DFT results

The band of the umbrella of CH3 bonded to Si (one mode per cell) at the reacting site before the step SiH2CH3* → SiH* + CH4(g) (at two bonded surface atoms (Si-SiH2CH3 and Si-H)) on otherwise hydrogen-terminated Si(110) surface (1.3 nm² cell) was studied in DFT-PBEsol (remark: not checked against measurements; rough, from few k-points), where its IR intensity per cell summed over both in-plane directions equals 3.6 km/mol.

The band of the Si-N stretch of NH2 bonded to Si (mixed with the motion of the slab's own bonds; 3 modes per cell) at the reacting site before the step N-H* + Hf(NEtMe)4 → N-Hf(NEtMe)3* + HNEtMe on (101)-oriented alpha-cristobalite SiO2 with 4.9 surface NH2 sites per nm² (1.6 nm² cell) was studied in DFT-PBEsol (remark: not checked against measurements; one of several forms of this termination), where its infrared intensity per cell for polarization perpendicular to the surface equals 130 km/mol.